Simulation summary

Sr6AgPt (space group No. 143) by r²SCAN -> D(E) averaged from about 0.4 eV below to about 0.4 eV above EF 0.750 states/eV per atom, relative energy E_rel (reference: R-3 ordering) 4.538 meV per atom
Zr12In2BiSb (space group No. 202) by MVS -> D(E) averaged from about 0.4 eV below to about 0.4 eV above EF 1.099 states/eV per atom
Nb16CuPt (space group No. 65), (010) in-plane biaxial strain of +1.6% by r²SCAN -> D(E) averaged from about 0.4 eV below to about 0.4 eV above EF 0.954 states/eV per atom, energy difference ΔE with respect to the unstrained lattice 5.610 meV per atom, mean in-plane normal stress in the tension-positive convention 3.014 GPa
hexagonal Ti5Si3 by LDA -> D(E) averaged from about 0.4 eV below to about 0.4 eV above EF 0.739 states/eV per atom
Nb8Sn3AuC4 (space group No. 44), under an applied pressure of 6 GPa by r²SCAN -> D(E) averaged from about 0.4 eV below to about 0.4 eV above EF 0.473 states/eV per atom
GeC2P4 (space group No. 224) by PBEsol -> D(E) averaged from about 0.4 eV below to about 0.4 eV above EF 0.899 states/eV per atom
Sc2Ti2Ni7Pd5 (space group No. 121), (001) in-plane biaxial strain of -1.5% by r²SCAN -> D(E) averaged from about 0.4 eV below to about 0.4 eV above EF 0.708 states/eV per atom, energy difference ΔE with respect to the unstrained lattice 4.752 meV per atom, mean in-plane normal stress in the tension-positive convention -3.779 GPa
Ni6Pd2Sn3Sb (space group No. 25) by LDA -> D(E) averaged from about 0.4 eV below to about 0.4 eV above EF 0.654 states/eV per atom
cubic MgTi2O4, uniaxial ε_[111] = +2.4%, ε⊥ = 0 by PBEsol -> D(E) averaged from about 0.4 eV below to about 0.4 eV above EF 0.602 states/eV per atom, energy difference ΔE with respect to the unstrained lattice 4.897 meV per atom, σ_uniaxial (tensile > 0) 6.461 GPa
Ba4Pd4Li3AuZn4 (space group R3m) by r2SCAN+SOC -> D(E) averaged from about 0.4 eV below to about 0.4 eV above EF 0.478 states/eV per atom
Cu2CdSiS4 (space group Ama2) by LDA -> D(E) averaged from about 0.4 eV below to about 0.4 eV above EF 0.226 states/eV per atom
V3AuN (space group No. 221) by r²SCAN -> D(E) averaged from about 0.4 eV below to about 0.4 eV above EF 0.899 states/eV per atom
Ti2NbCu12 (space group I4/m), at 5 GPa by HSE06 -> D(E) averaged from about 0.4 eV below to about 0.4 eV above EF 0.442 states/eV per atom
TaCo6Ti5 (space group Cmmm), at 10 GPa by r²SCAN -> D(E) averaged from about 0.4 eV below to about 0.4 eV above EF 0.640 states/eV per atom, spin polarisation in the vicinity of the Fermi level 67.52 %, largest local magnetic moment (spin contribution) 1.278 μB
Ru5Pt2Si2Ge2 (space group No. 156), under an applied pressure of 5 GPa by MS0 -> D(E) averaged from about 0.4 eV below to about 0.4 eV above EF 0.643 states/eV per atom
Fe3PbTe2 (space group No. 194), lattice fixed to that of Fe3GeTe2 by rVV10 -> D(E) averaged from about 0.4 eV below to about 0.4 eV above EF 0.890 states/eV per atom, spin polarisation in the vicinity of the Fermi level -29.21 %, elastic stiffness c11 178.7 GPa, elastic stiffness c12 126.3 GPa, elastic stiffness c13 35.58 GPa, elastic stiffness c33 70.99 GPa
Ni7SnAl4 (space group No. 164) by LDA -> D(E) averaged from about 0.4 eV below to about 0.4 eV above EF 0.537 states/eV per atom
BaAg2CuF8 (space group No. 82) by r²SCAN -> D(E) averaged from about 0.4 eV below to about 0.4 eV above EF 0.250 states/eV per atom, spin polarisation in the vicinity of the Fermi level 11.88 %, largest local magnetic moment (spin contribution) 0.714 μB
Ag3Rh3Ir6Al4 (space group Cm), on the lattice of Ag3Rh3Co6Al4 by PBEsol -> D(E) averaged from about 0.4 eV below to about 0.4 eV above EF 0.769 states/eV per atom
CoPd2PtGe8 (space group No. 5) by r²SCAN -> D(E) averaged from about 0.4 eV below to about 0.4 eV above EF 0.318 states/eV per atom
In3NAsSb (space group No. 8), Cm-ordered, unlike-pair fraction 67% by r²SCAN -> D(E) averaged from about 0.4 eV below to about 0.4 eV above EF 0.163 states/eV per atom, energy per atom referenced to the Cm-ordered phase with 33% unlike pairs -69.75 meV per atom
SnCd3Se4 (space group No. 47) by PBEsol -> D(E) averaged from about 0.4 eV below to about 0.4 eV above EF 0.151 states/eV per atom, relative energy E_rel (reference: I4/mmm ordering) -1.861 meV per atom
V8Ga4BC3 (space group No. 160), (0001) in-plane biaxial strain of +1.6% by LDA -> D(E) averaged from about 0.4 eV below to about 0.4 eV above EF 0.565 states/eV per atom
Lu6O3N2 (space group C2/m), +0.75% biaxial strain in the (100) plane by HSE12 -> D(E) averaged from about 0.4 eV below to about 0.4 eV above EF 0.272 states/eV per atom